{"formula": "α-gallium oxide", "sg": "R3̄c", "xc": "PBE", "formation energy [eV per atom]": -1.8, "experiment": "Ga2O3 (β, monoclinic, C2/m): formation enthalpy = -1089.1 kJ/mol, or -2.2576 eV/atom"}
{"formula": "Na2C2", "sg": "I41/amd", "xc": "r²SCAN", "magnetic moment [μB per atom]": 0.0}